Computed values

trigonal Pb3Ga4O6(PO4)2 (P321) | r2SCAN | theoretical band gap 3.76 eV
ZrSnO3 (R-3) | r2SCAN | mean electron effective mass 1.35 m_e